compound, system, functional, remark, result
the reaction Ti(N(CH3)2)3(Cp)* → Ti(cyclo[CCHCHCHCH])(N(CH3)2)3* + H* on Si-terminated C54-TiSi2(111) precovered with 3.3 N(CH3)2 per nm², 1.82 nm² cell, harmonic transition-state theory on optB88-vdW//rev-vdW-DF2, "the same calculation in rev-vdW-DF2 missed its lab check on clean surfaces' barriers; the barrier may be far too high, as the top wasn't joined to the reactant; no saddle, as the path falls straight to the products; may be too fast, as any rise to the separated fragments isn't counted", "base-10 logarithm of the forward reaction rate constant in s⁻¹ at 200 °C -5.6; base-10 logarithm of the forward reaction rate constant in s⁻¹ at 300 °C -2.5; base-10 logarithm of the forward reaction rate constant in s⁻¹ at 400 °C -0.3; log10 of the reactive uptake coefficient at 300 °C, excluding site blocking by the layer -13.0"
1L-Ga₂O₃ (α-In₂Se₃ type), "coherent polarization switching at fixed lattice, from fourfold-coordinated metal at the bottom and sixfold at the top, s = path length over all atoms", r2SCAN+rVV10, not checked against measurements, change in electrostatic potential from the vacuum below to the vacuum above at s = 1.87 Å along the path 0.00 V